Simulation summary

BaCaMg₄P₄ (No. 65) / HSE06 / computed electronic band gap: 1.22 eV
Ag₅Au₃ (No. 10) / r2SCAN+rVV10 / volume: 17.0 Å^3/atom
LuScTa2O8 (P2), -0.75% biaxial strain in the (100) plane / LAK (remark: doubtful) / direction-averaged hole mass mh (harmonic mean): 2.353 mₑ
K₄AuCuAsP (No. 8) / HSE06 / computed electronic band gap: 1.71 eV
Tl₂MnSnTe₄ (No. 121), biaxially strained by +2% in the (001) plane, cell otherwise fixed / MACE-MPA-0 (machine-learned potential) / E_strain: 3.439 meV per atom / average in-plane normal stress (+ tensile, − compressive): 0.768 GPa
full-Heusler MnCo₂Si, biaxially strained by -2.4% in the (001) plane / PBEsol+SOC / average DOS within approximately ±0.2 eV of the Fermi level: 0.362 states/eV per atom / largest on-site spin moment: 2.909 μB / largest absolute orbital contribution to an atom's magnetic moment: 0.026 μB [lab value: unstrained MnCo2Si (Heusler, Fm-3m): ordered moment = 3.57 μB (for Mn)]
CuNb₂Sb₃ (No. 115) / PBEsol+DMFT / largest screened d-shell local moment in the paramagnetic phase: 0.165 μB / largest instantaneous d-shell magnetic moment: 1.767 μB / mass enhancement factor: 1.135
UAuCu₄ (No. 216), uniaxial strain ε = +0.8% along [001] / PBEsol (remark: not the ground state; doubtful: the run may have ended in a false, metastable or unconverged electronic or spin state) / volume: 14.4 Å^3/atom
Hg₂Zn₃S₄Se (No. 119) / PBEsol / computed minimum direct band gap: 0.579 eV
Ag₅Al₄ (No. 2) / EAM (force field) / VRH shear modulus G: 28.17 GPa / Young's modulus (Voigt–Reuss–Hill average): 77.40 GPa / Voigt-Reuss-Hill Poisson ratio ν_VRH: 0.374 / longitudinal wave speed cL in a polycrystal: 4.444 km/s / polycrystalline shear wave velocity: 1.994 km/s / elastic Debye temperature θD: 261.2 K
CdSnAsP (No. 5), C2 configuration, 67% heteroatomic pairs / SG4 / computed electronic band gap: 0.00 eV
FeIr₂ (No. 164), spin-parallel state / LDA / volume: 12.8 Å^3/atom